First-principles data

Mo3Co (Cmmm) by MACE-MPA-0 (machine-learned potential) → K0 286 GPa
In₄PAs₃ (Pm) by PBEsol → average volume per atom 28 Å³/atom
InAl₂BSb₄ (Amm2) by r2SCAN → calculated bandgap 0.0 eV
FeCoNiPt intermetallic (Pmmm) by PET-OMat-S (machine-learned potential) → maximum zone-centre vibrational frequency of the computational cell 272.1 1/cm, ΔH_mix relative to FeCoNi₂ (P4/mmm) and FeCoPt₂ (P4/mmm) -24.38 meV/atom